Computed values

MnFe [P4/mmm, No. 123] by LDA (VWN) (remark: doubtful) -> density of states within about 0.2 eV of the Fermi level 1.535 states/eV per atom, mean Fermi velocity 3.117 10⁵ m/s
Ru<sub>2</sub>Co<sub>2</sub>Ni [R3m, No. 160] by DFT-r2SCAN -> density of states within about 0.2 eV of the Fermi level 1.058 states/eV per atom, spin polarisation near the Fermi level -33.26 %, largest spin moment on one atom 1.952 μB
CoCuAl<sub>2</sub> [Cmme, No. 67], +3% biaxial strain in the (001) plane by RPBE -> density of states within about 0.2 eV of the Fermi level 0.139 states/eV per atom
AuCuSi<sub>4</sub>Sn<sub>4</sub> [C2, No. 5] by rSCAN -> density of states within about 0.2 eV of the Fermi level 0.285 states/eV per atom
InPS2 [P-6m2] by SCAN -> density of states within about 0.2 eV of the Fermi level 0.317 states/eV per atom, mean Fermi velocity 6.295 10⁵ m/s
1T-platinum(IV) selenide [P-3m1, No. 164] by optB88-vdW -> density of states within about 0.2 eV of the Fermi level 0.184 states/eV per atom, shear modulus (Hill average) 30.27 GPa, Young's modulus (Hill average) 75.34 GPa, elastic constant C11 163.0 GPa, elastic constant C12 52.51 GPa, elastic constant C13 30.51 GPa
Hf3Al5 [Pmmm] by DFT-r2SCAN -> density of states within about 0.2 eV of the Fermi level 0.430 states/eV per atom
tantalum disulphide (TaS<sub>2</sub>), 2D form, +3% biaxial strain in its plane by revPBE+SOC -> density of states within about 0.2 eV of the Fermi level 0.575 states/eV per atom
C54 TiSi2 [Fddd], +1.2% biaxial strain in the (001) plane by DFT-PBE -> density of states within about 0.2 eV of the Fermi level 0.368 states/eV per atom, energy relative to the unstrained cell 3.946 meV/atom, mean in-plane stress, positive in tension 3.637 GPa
GaAlSb2 [C2/m], +2% biaxial strain in the (001) plane by DFT-PBE (remark: doubtful: the k-mesh, or the interpolation on it, may be too coarse) -> density of states within about 0.2 eV of the Fermi level 0.388 states/eV per atom, mean Fermi velocity 8.788 10⁵ m/s
YSn<sub>3</sub> [Fm-3m, No. 225], on the lattice of YCd3 by DFT-PBEsol -> density of states within about 0.2 eV of the Fermi level 0.735 states/eV per atom, elastic constant C11 26.32 GPa, elastic constant C12 176.0 GPa, elastic constant C44 16.55 GPa
Ca6AuSiN2 [Fm-3m], on the lattice of Ca6SiGeN2 by SCAN -> density of states within about 0.2 eV of the Fermi level 0.567 states/eV per atom
BiSbTe<sub>3</sub> [C2/m, No. 12] by rVV10 -> density of states within about 0.2 eV of the Fermi level 0.082 states/eV per atom
ordered Ta<sub>0.2</sub>Nb<sub>0.8</sub>C [P-6m2, No. 187], on the lattice of TaNb4N5 by DFT-PBEsol -> density of states within about 0.2 eV of the Fermi level 0.734 states/eV per atom
ZrVN2 [P4/mmm], at 2.5 GPa by DFT-r2SCAN -> density of states within about 0.2 eV of the Fermi level 0.403 states/eV per atom, spin polarisation near the Fermi level 45.43 %, largest spin moment on one atom 1.790 μB
PtCo<sub>3</sub>Ge<sub>2</sub>Si<sub>2</sub> [Pm, No. 6], at 3 GPa by rSCAN (remark: doubtful: the average over energy may be far from the value at the Fermi level itself, and can even change the other way) -> density of states within about 0.2 eV of the Fermi level 0.345 states/eV per atom
ZrSnS<sub>2</sub>Se<sub>2</sub>, 2D form, +2% biaxial strain in its plane by DFT (LDA) -> density of states within about 0.2 eV of the Fermi level 0.148 states/eV per atom
La<sub>2</sub>AlRuO<sub>6</sub> [R-3, No. 148] by rSCAN (remark: doubtful: the average over energy may be far from the value at the Fermi level itself, and can even change the other way) -> density of states within about 0.2 eV of the Fermi level 0.447 states/eV per atom
Ni<sub>6</sub>As<sub>2</sub>P [P-6, No. 174], +1.5% biaxial strain in the (0001) plane by DFT-PBEsol (remark: doubtful: the k-mesh, or the interpolation on it, may be too coarse) -> density of states within about 0.2 eV of the Fermi level 0.655 states/eV per atom
Fe4CoMn [Pm] by DFT-PBEsol -> density of states within about 0.2 eV of the Fermi level 1.178 states/eV per atom, spin polarisation near the Fermi level 21.12 %, largest spin moment on one atom 2.388 μB
α-zirconium [P6<sub>3</sub>/mmc, No. 194], -1.2% biaxial strain in the (0001) plane by DFT-r2SCAN -> density of states within about 0.2 eV of the Fermi level 0.858 states/eV per atom, mean Fermi velocity 3.718 10⁵ m/s, energy relative to the unstrained cell 3.929 meV/atom, mean in-plane stress, positive in tension -2.077 GPa
TaMoTe<sub>4</sub> [P-6m2, No. 187], -1.2% biaxial strain in the (0001) plane by rev-vdW-DF2 -> density of states within about 0.2 eV of the Fermi level 0.599 states/eV per atom, energy relative to the unstrained cell 3.535 meV/atom, mean in-plane stress, positive in tension -1.751 GPa
W<sub>4</sub>MoCAs<sub>4</sub> [P3m1, No. 156], -2.25% biaxial strain in the (11-20) plane, other dimensions held by LAK -> density of states within about 0.2 eV of the Fermi level 0.323 states/eV per atom
BaTaO<sub>3</sub> [Pm-3m, No. 221] by DFT-PBE -> density of states within about 0.2 eV of the Fermi level 0.229 states/eV per atom, shear modulus (Hill average) 94.16 GPa, Young's modulus (Hill average) 240.2 GPa, elastic constant C11 333.3 GPa, elastic constant C12 100.4 GPa, elastic constant C44 81.67 GPa